Calculated properties

## tetragonal SrRuAsF (P4/nmm)
r2SCAN results
plasma frequency: 2.45 eV
rms Fermi velocity: 4.54 ×10⁵ m/s
resistivity times mean free path: 39.6 ×10⁻¹⁶ Ω m²
lowest plasma frequency: 0.13 eV
highest plasma frequency: 3.00 eV
resistivity times mean free path along best axis: 26.4 ×10⁻¹⁶ Ω m²

## tetragonal manganese palladium sulfide (Mn₂Pd₈S) (P4/mmm)
r2SCAN results
shear modulus: 49.5 GPa
Young's modulus: 135 GPa
Poisson ratio: 0.36
density: 9.98 g/cm³
hydrostatic bulk modulus: 159 GPa
universal anisotropy index: 0.45

## tetragonal Dy-Cu-Al compound DyCu₄Al₈ (I4/mmm)
r2SCAN results
interband ε2 (0.5 eV): 78
interband ε2 (0.75 eV): 76
interband ε2 (1 eV): 52
interband ε2 (1.25 eV): 50
interband ε2 (1.5 eV): 39
interband ε2 (2 eV): 33

## cubic cesium strontium tin chloride (Cs₂SrSnCl₆) (Fm3̄m)
HSE06 results
computed band gap: 4.39 eV

## monoclinic titanium vanadium silicide (Ti₈VSi₂) (C2/m)
r2SCAN results
net moment: 0.00 μB per atom

## 2H-germanium
HSE06 results
computed least direct gap: 0.39 eV
computed band gap with spin-orbit coupling: 0.28 eV
computed least direct gap with spin-orbit coupling: 0.28 eV

## tetragonal ordered Sr₀.₂Ca₀.₈Sn₃ (P4/mmm)
r2SCAN results
mean Bader basin volume (Sr): 18.6 Å³
mean Bader basin volume (Ca): 14.4 Å³
mean Bader basin volume (Sn): 30.8 Å³

## Fe4Pd5Au (P4/mmm)
r2SCAN results
elastic constant (C11): 286 GPa
elastic constant (C12): 92.9 GPa
elastic constant (C13): 143 GPa
elastic constant (C33): 240 GPa
elastic constant (C44): 74.2 GPa
elastic constant (C66): 31.4 GPa

## orthorhombic K₂B₄O₅(OH)₄ (Pbcn)
r2SCAN results
hole mass (along a): 13 m_e
hole mass (along c): 20 m_e
hole mass (along b): 26 m_e

## trigonal Zn-Ga compound Zn₇Ga₂ (P3̄1m)
r2SCAN results
states at the Fermi level per eV per atom of its element (Zn 3d): 0.008
states at the Fermi level per eV per atom of its element (Ga 4s): 0.083
states at the Fermi level per eV per atom of its element (Ga 4p): 0.29

## monoclinic Ra₂UO₂(PO₄)₂ (C2/m)
HSE06 results
computed least direct gap: 4.22 eV
computed band gap with spin-orbit coupling: 4.04 eV
computed least direct gap with spin-orbit coupling: 4.08 eV

## NaBaNpCl6 (P-31c)
r²SCAN+U results
net moment: 0.44 μB per atom

## Na3Th2NpN6 (C2/m)
HSE06 results
computed band gap: 2.11 eV

## Mn5Co6As (Immm)
r2SCAN results
elastic constant (C44): 144 GPa
elastic constant (C55): 82.1 GPa
elastic constant (C66): 147 GPa

## HfZr2NiRu2Al3 (Amm2)
r2SCAN results
mean Bader charge (Hf): 1.52 e
mean Bader charge (Zr): 1.50 e
mean Bader charge (Ni): -3.03 e
mean Bader charge (Ru): -2.46 e
mean Bader charge (Al): 1.14 e

## tetragonal francium scandium fluoride (Fr₂ScF₅) (P4/mmm)
r2SCAN results
distance to the next valence band: 0.10 eV

## monoclinic rubidium copper scandium chloride (RbCuScCl₆) (C2)
r²SCAN+rVV10 results
site moments (Cu): 0.59 μB

## orthorhombic SrAlON (Pca2₁)
r2SCAN results
electron mass (along a): 0.34 m_e
electron mass (along c): 0.40 m_e
electron mass (along b): 0.42 m_e

## hexagonal La-Ni-Ga compound La₃NiGa₅ (P6̄2m)
r2SCAN results
states at the Fermi level per eV per atom of its element (La 5d): 0.56
states at the Fermi level per eV per atom of its element (La 4f): 0.066
states at the Fermi level per eV per atom of its element (Ni 3d): 0.60
states at the Fermi level per eV per atom of its element (Ga 4s): 0.078
states at the Fermi level per eV per atom of its element (Ga 4p): 0.31

## Cs4Sm3TmSe8 (R-3m)
r²SCAN+rVV10 results
nearest neighbours (Tm–Se): 2.87 Å
nearest neighbours (Sm–Se): 2.93 Å
nearest neighbours (Cs–Se): 3.56 Å

## orthorhombic SiAsSe (Pnna)
r²SCAN+rVV10 results
shear modulus: 19.5 GPa
Young's modulus: 47.9 GPa
Poisson ratio: 0.23
density: 4.10 g/cm³
hydrostatic bulk modulus: 23.3 GPa
universal anisotropy index: 3.6

## monoclinic Y₆CTe₂ (P2₁/c)
r²SCAN+rVV10 results
resistivity times mean free path along worst axis: 51.0 ×10⁻¹⁶ Ω m²
spin polarisation of current: 12 %

## triclinic cesium plutonium oxide (CsPu₂O₈) (P1)
r²SCAN shifted to the HSE06 gap results
refractive index at long wavelengths: 2.00
electronic permittivity: 4.01
refractive index at 589 nm: 2.20
birefringence at long wavelengths: 0.604
birefringence at 589 nm: 0.826
onset of direct absorption at 1 per μm: 2.35 eV

## cubic Sc-Zr-Fe compound ScZrFe₄ (F4̄3m)
r2SCAN results
reflectance (450 nm): 54 %
reflectance (550 nm): 57 %
reflectance (633 nm): 62 %
reflectance (650 nm): 62 %